monoclinic GeSiWZr2 [P2/m, #10], 4/4 superlattice by r²SCAN => average distance d_avg from Si to the 9 nearest atoms 2.695 angstrom, average distance d_avg from Ge to the 9 nearest atoms 2.727 angstrom